C adatom on the Rh(111) surface with an initial O areal density of 6.0 nm⁻², 1.01 nm² cell / r²SCAN+rVV10//rev-vdW-DF2 (remark: the same calculation in rev-vdW-DF2 missed its lab check on clean surfaces; the slab's lower magnetic state isn't used) / ΔE_form (ref. CH4(g) and H2(g)): 1.75 eV / ΔΔE_ads vs. clean surface (positive = weaker binding): 0.35 eV